r2SCAN+rVV10 gives CeCs3Nd2S6 (space group C2/m) a net moment without the 4f moments of Nd of 1 μB per formula unit and a magnetisation without the 4f moments of Nd of 0.031 T. DFT (r2SCAN) gives Ce3N6NdY2 (space group C2/m) a net moment without the 4f moments of Nd of 0.00 μB per formula unit.